DFT results

When gaseous Co(C2H4)2 (name: bis(ethylene)cobalt) is calculated with ωB97M-V without VV10//ωB97X-D3(BJ) (remark: not checked against measurements; spin-contaminated), the static electronic polarizability (αxx + αyy + αzz)/3 is 13.3 Å^3.

When gaseous AlMe2(CH2SiMe3) (name: dimethyl(trimethylsilylmethyl)aluminium) is calculated with ωB97M-V without VV10//ωB97X-D3(BJ) (remark: not checked against measurements), the static electronic polarizability (αxx + αyy + αzz)/3 is 18.9 Å^3.

We ran ωB97M-V without VV10//ωB97X-D3(BJ) on gaseous V(iPr)Cl3 (name: trichloro(isopropyl)vanadium) (remark: not checked against measurements) and found that its static electronic polarizability (αxx + αyy + αzz)/3 is 17.9 Å^3.

We ran ωB97M-V without VV10//ωB97X-D3(BJ) on gaseous NHiPr (name: isopropylaminyl radical) (remark: not checked against measurements) and found that its static electronic polarizability (αxx + αyy + αzz)/3 is 7.22 Å^3.

We ran ωB97M-V without VV10//ωB97X-D3(BJ) on gaseous Hf(SiMe3)(OMe)3 (name: trimethoxo(trimethylsilyl)hafnium) (remark: not checked against measurements) and found that its static electronic polarizability (αxx + αyy + αzz)/3 is 24.8 Å^3.

We ran ωB97M-V without VV10//ωB97X-D3(BJ) on gaseous Si(CF3)3 (name: tris(trifluoromethyl)silicon) (remark: not checked against measurements) and found that its static electronic polarizability (αxx + αyy + αzz)/3 is 11.0 Å^3.

We ran ωB97M-V without VV10//ωB97X-D3(BJ) on gaseous Mo(PMe3)2 (name: bis(trimethylphosphine)molybdenum) (remark: not checked against measurements) and found that its static electronic polarizability (αxx + αyy + αzz)/3 is 36.2 Å^3.

We ran ωB97M-V without VV10//ωB97X-D3(BJ) on gaseous Nb(NH2)2 (name: diamidoniobium) (remark: not checked against measurements) and found that its static electronic polarizability (αxx + αyy + αzz)/3 is 12.2 Å^3.

When gaseous Nb(NEt2)2 (name: bis(diethylamido)niobium) is calculated with ωB97M-V without VV10//ωB97X-D3(BJ) (remark: not checked against measurements), the static electronic polarizability (αxx + αyy + αzz)/3 is 26.8 Å^3.

We ran ωB97M-V without VV10//ωB97X-D3(BJ) on gaseous SnCl4 (name: tin tetrachloride) (remark: not checked against measurements) and found that its static electronic polarizability (αxx + αyy + αzz)/3 is 13.8 Å^3.

When gaseous GaMe(OSiH3) (name: methyl(siloxo)gallium) is calculated with ωB97M-V without VV10//ωB97X-D3(BJ) (remark: not checked against measurements), the static electronic polarizability (αxx + αyy + αzz)/3 is 11.8 Å^3.

When gaseous HfFCl2 (name: dichlorofluorohafnium) is calculated with ωB97M-V without VV10//ωB97X-D3(BJ) (remark: not checked against measurements), the static electronic polarizability (αxx + αyy + αzz)/3 is 10.5 Å^3.

We ran ωB97M-V without VV10//ωB97X-D3(BJ) on gaseous GaH2(NiPr2) (name: (diisopropylamido)dihydridogallium) (remark: not checked against measurements) and found that its static electronic polarizability (αxx + αyy + αzz)/3 is 17.0 Å^3.

We ran ωB97M-V without VV10//ωB97X-D3(BJ) on gaseous Rh(allyl)(CO)3 (name: (allyl)tricarbonylrhodium) (remark: not checked against measurements) and found that its static electronic polarizability (αxx + αyy + αzz)/3 is 17.2 Å^3.

When gaseous Al(MeCp)Me2 (name: dimethyl(methylcyclopentadienyl)aluminium) is calculated with ωB97M-V without VV10//ωB97X-D3(BJ) (remark: not checked against measurements), the static electronic polarizability (αxx + αyy + αzz)/3 is 17.2 Å^3.

We ran ωB97M-V without VV10//ωB97X-D3(BJ) on gaseous Si(NMe2)2(OEt) (name: bis(dimethylamido)(ethoxo)silicon) (remark: not checked against measurements) and found that its static electronic polarizability (αxx + αyy + αzz)/3 is 19.3 Å^3.

We ran ωB97M-V without VV10//ωB97X-D3(BJ) on gaseous CF3CHF (name: 1,2,2,2-tetrafluoroethyl radical) (remark: not checked against measurements) and found that its static electronic polarizability (αxx + αyy + αzz)/3 is 4.48 Å^3.

When gaseous Si(OH)2(OEt) (name: ethoxodihydroxosilicon) is calculated with ωB97M-V without VV10//ωB97X-D3(BJ) (remark: not checked against measurements), the static electronic polarizability (αxx + αyy + αzz)/3 is 10.2 Å^3.

We ran ωB97M-V without VV10//ωB97X-D3(BJ) on gaseous BMeCl (name: chloro(methyl)boron) (remark: not checked against measurements) and found that its static electronic polarizability (αxx + αyy + αzz)/3 is 6.82 Å^3.

We ran ωB97M-V without VV10//ωB97X-D3(BJ) on gaseous Pd(CO)3 (name: tricarbonylpalladium) (remark: not checked against measurements) and found that its static electronic polarizability (αxx + αyy + αzz)/3 is 11.5 Å^3.

When gaseous Ga(O2CH) (name: (formato)gallium) is calculated with ωB97M-V without VV10//ωB97X-D3(BJ) (remark: not checked against measurements), the static electronic polarizability (αxx + αyy + αzz)/3 is 7.42 Å^3.

When gaseous Sn(NH2) (name: amidotin) is calculated with ωB97M-V without VV10//ωB97X-D3(BJ) (remark: not checked against measurements), the static electronic polarizability (αxx + αyy + αzz)/3 is 9.18 Å^3.

We ran ωB97M-V without VV10//ωB97X-D3(BJ) on gaseous Si(allyl)H3 (name: (allyl)silane) (remark: not checked against measurements) and found that its static electronic polarizability (αxx + αyy + αzz)/3 is 10.1 Å^3.

When gaseous MoF5(NH2) (name: amidopentafluoromolybdenum) is calculated with ωB97M-V without VV10//ωB97X-D3(BJ) (remark: not checked against measurements), the static electronic polarizability (αxx + αyy + αzz)/3 is 8.72 Å^3.

We ran ωB97M-V without VV10//ωB97X-D3(BJ) on gaseous BHFCl (name: chlorofluoroborane) (remark: not checked against measurements) and found that its static electronic polarizability (αxx + αyy + αzz)/3 is 4.42 Å^3.

When gaseous Zn(GeH3)Cl (name: chloro(germyl)zinc) is calculated with ωB97M-V without VV10//ωB97X-D3(BJ) (remark: not checked against measurements), the static electronic polarizability (αxx + αyy + αzz)/3 is 11.4 Å^3.

When gaseous BCl2(OEt) (name: dichloro(ethoxy)borane) is calculated with ωB97M-V without VV10//ωB97X-D3(BJ) (remark: not checked against measurements), the static electronic polarizability (αxx + αyy + αzz)/3 is 10.5 Å^3.

When gaseous YOBr (name: bromooxoyttrium) is calculated with ωB97M-V without VV10//ωB97X-D3(BJ) (remark: not checked against measurements), the static electronic polarizability (αxx + αyy + αzz)/3 is 8.89 Å^3.

We ran ωB97M-V without VV10//ωB97X-D3(BJ) on gaseous GeCl3(acac) (name: (acetylacetonato)trichlorogermane) (remark: not checked against measurements) and found that its static electronic polarizability (αxx + αyy + αzz)/3 is 20.9 Å^3.

We ran ωB97M-V without VV10//ωB97X-D3(BJ) on gaseous PdO2 (name: palladium dioxide) (remark: not checked against measurements; a ground state's spin is unsure; spin-contaminated) and found that its static electronic polarizability (αxx + αyy + αzz)/3 is 6.46 Å^3.

When gaseous Co(CO)(NO)(CNMe) (name: carbonyl(methyl isocyanide)(nitrosyl)cobalt) is calculated with ωB97M-V without VV10//ωB97X-D3(BJ) (remark: not checked against measurements; spin-contaminated), the static electronic polarizability (αxx + αyy + αzz)/3 is 15.0 Å^3.

When gaseous Cu(C2H4) (name: (ethylene)copper) is calculated with ωB97M-V without VV10//ωB97X-D3(BJ) (remark: not checked against measurements), the static electronic polarizability (αxx + αyy + αzz)/3 is 11.9 Å^3.